Calculated properties

Task: estimate the r²SCAN+rVV10 result for the (013) surface plane of SrLiSb (Pnma, orthorhombic).
Answer: E_surf 0.79 J/m^2

Q: What does r²SCAN+rVV10 give for NiWLi2K4As4 (I222, orthorhombic)?
A: The theoretical density is 4.23 g/cm^3, the energy relative to competing phases is 31 meV per atom and the cohesive energy of the solid is 3.25 eV atom⁻¹.

Task: estimate the r²SCAN with the gap of HSE06, with independent particles result for AuGeP (R3m, rhombohedral).
Answer: 248 nm k value of the film 2.75 and Re(ñ) of the film at 248 nm 2.62

Q: What does r²SCAN give for Li13Ni6Ge5O21F3 (Cm)?
A: The G is 81 GPa and the tensile modulus is 201 GPa.

Q: What does r²SCAN+U give for V3CaO8 (P21/m, monoclinic)?
A: The formation energy from the elements is -2.62 eV atom⁻¹.

Task: estimate the HSE06 result for GaInCs2Te4 (C2/c, monoclinic).
Answer: calculated band gap 2.26 eV

Q: What does HSE06 give for HfPt2O6 (Pnnm, orthorhombic)?
A: The calculated band gap is 2.27 eV.

Q: What does r²SCAN give for SnAs2Te4 (R-3m, rhombohedral) (carriers: holes, per-atom: 0.1)?
A: The r2SCAN-calculated critical temperature for superconductivity at a hole doping level of 0.1 per atom is 4.2 K, the anisotropic T_c at a doping of 0.1 holes per atom (r2SCAN) is 4.4 K, the r2SCAN λ_ep at a hole doping of 0.1 h⁺/atom is 0.75 and the r2SCAN logarithmically averaged phonon energy ħω_log at a doping of 0.1 holes per atom is 9.2 meV.

Q: What does r²SCAN+U give for Ni3Mo2O6 (C2/m)?
A: The compression modulus is 166 GPa.

Task: estimate the r²SCAN result for Pa3Ir3Sb4 (I-43d).
Answer: static dielectric constant κ 51.1

Task: estimate the r²SCAN result for the (100) surface plane of BiLiCs2O3 (P21/m, monoclinic).
Answer: ionization potential 3.66 eV

Q: What does Boltzmann equation in r²SCAN give for Al4GaAs5 (P21, monoclinic) (temperature: 300)?
A: The r²SCAN-calculated mean κ_ph at 300 K is 38.4 W/(m·K), the lattice thermal conductivity along the least conductive direction at 300 K (BTE, r2SCAN) is 36.47 W/(m·K), the ratio of largest to smallest principal lattice thermal conductivity at 300 K from the phonon Boltzmann equation at the r²SCAN level is 1.11, the mean relative phonon linewidth at 300 K (BTE, r2SCAN) is 0.30 % and the fraction of the phonon thermal conductivity carried by interband tunneling at 300 K (r2SCAN BTE) is 1.00 %.

Q: What does r²SCAN give for Ca2CrRe2O12 (C2/c) (temperature: 300)?
A: The lattice thermal conductivity along the most conductive direction at 300 K (r2SCAN) is 1.15 W/(m·K), the average lattice thermal conductivity κ_L at 300 K without isotope scattering (Boltzmann transport equation, r2SCAN) is 1.08 W/(m·K), the 4-phonon to total scattering rate ratio for heat-carrying modes (phonon BTE, r2SCAN, 300 K) is 9.6 %, the phonon mean free path at 50% cumulative lattice thermal conductivity at 300 K (BTE, r2SCAN) is 10.4 nm, the κ_L along a at 300 K (BTE, r2SCAN) is 1.06 W/(m·K) and the BTE-calculated b-direction phonon thermal conductivity κ_ph at 300 K in r2SCAN is 1.03 W/(m·K).

Q: What does r²SCAN give for the (310) surface plane of NiNb4Ge (I422, tetragonal) (treated as non-magnetic)?
A: The E_surf is 2.57 J/m^2.

Q: What does PBEsol, with the gap widened to HSE06's give for chalcopyrite ZnSiSb2 (carriers: holes)?
A: The ε_∞ (scissor-corrected to the HSE06 gap) is 14.1 and the ε_static (E_g widened to the HSE06 value) is 14.8.

Q: What does r²SCAN+rVV10 give for Ga3OCl4 (P-1)?
A: The volume per atom is 23.6 A^3/atom.

Task: estimate the r²SCAN result for MgY3C (Pm-3m, cubic).
Answer: net spin moment 0.22 μB per atom

Task: estimate the PBEsol result for WZr2ZnO8 (I-42m, tetragonal).
Answer: net spin moment 0.00 μB per atom

Task: estimate the r²SCAN+rVV10 result for SnBiSe3 (P21/m, monoclinic).
Answer: theoretical density 6.55 g/cm^3, energy relative to competing phases 68 meV per atom, cohesive energy of the solid 3.20 eV atom⁻¹ and Fermi-level density of states 0.32 per eV per atom

Q: What does AMSET without the carriers' screening of phonons (r²SCAN's bands fitted to HSE06's, with spin-orbit coupling) give for ScSbTe3 (Fddd, orthorhombic) (temperature: 600, bands: hse06, carriers: holes, doping: 19)?
A: The AMSET-predicted Seebeck coefficient α at n_h = 10¹⁹ cm⁻³ and T = 600 K is 217 uV/K, the p-type PF_max (AMSET, 600 K) is 6.6 μW/(cm K²), the p-type PF_max (AMSET, best axis, 600 K) is 11.6 μW/(cm K²), the p-type power factor anisotropy at 600 K (AMSET, best-axis peak over worst-axis value at the same doping) is 4.8 and the p-type zT_max at 600 K for an assumed κ_lat is 0.30.

Q: What does r²SCAN give for Sc2AsTe (R-3m)?
A: The theoretical density is 5.29 g/cm^3, the energy relative to competing phases is 40 meV per atom and the Fermi-level density of states is 0.47 per eV per atom.

Task: estimate the r²SCAN result for CuAu-ordered AlCuSe2.
Answer: G 31 GPa and tensile modulus 81 GPa

Q: What does G₀W₀@r²SCAN (with r²SCAN's spin-orbit coupling added) give for NbBiO4 (C2/c, monoclinic)?
A: The calculated direct bandgap E_g,dir (G0W0 with SOC) is 3.75 eV and the calculated direct QP gap minus fundamental QP gap (G_0W_0, SOC included) is 0.08 eV.

Q: What does r²SCAN give for Mg2BaSi2O7 (C2/c, monoclinic)?
A: The compression modulus is 70 GPa.